Calculated properties

We ran r2SCAN+rVV10 on C in an interstitial position (C_i) in 2H-molybdenum disulfide (P63/mmc) and found that its nearest-neighbour C–S distance, charge state -1 is 1.66 angstrom and its nearest-neighbour C–S distance, charge state -2 is 1.68 angstrom.
We ran DFT-HSE06 on interstitial C in 2H-WS2 (P63/mmc) and found that its nearest-neighbour C–S distance, charge state 0 is 1.64 angstrom, its nearest-neighbour C–S distance, charge state -1 is 1.66 angstrom and its nearest-neighbour C–S distance, charge state -2 is 1.68 angstrom.